{"formula": "yttrium scandium oxide YSc3O6", "sg": "Ia-3, #206", "case": "interstitial H atom", "xc": "r2SCAN", "binding energy of a single interstitial H atom [eV]": -2.39, "relaxation volume of one H interstitial [Å^3]": 1.8, "ΔM_tot of the cell on adding one H atom [μB]": 1}